Calculated properties

Q: What does LDA give for SnHfSr2O6 [P4/mmm] (at 12 gigapascals)?
A: The volume change is -5.635 %.

Q: What does PBEsol give for MoNb5N6 [P-6m2] (+1.6% biaxial strain parallel to (0001), zero out-of-plane strain)?
A: The mean nearest-neighbour (NN) spacing is 2.222 Å, the minimum distance from N to its nearest neighbors is 2.198 Å and the d_max from N to its first coordination shell is 2.238 Å.